DFT results

TM predicts that scheelite-type YVO4 (space group I41/a) (-3% uniaxial strain along [001]) (remark: doubtful) has a conduction-band effective mass of 3.22 m₀.